DFT results

According to revPBE, AlB₃N₄ in P4̄3m, #215 has a BN–AlN mixing energy (F4̄3m endmembers as reference) of 300.9 meV atom⁻¹. At the MACE-MPA-0 (machine-learned potential) level, AlBN₂ in P4̄m2, #115 (remark: doubtful: the cell and its end members may not have kept one structure) shows a BN–AlN mixing energy (F4̄3m endmembers as reference) of 342.1 meV atom⁻¹.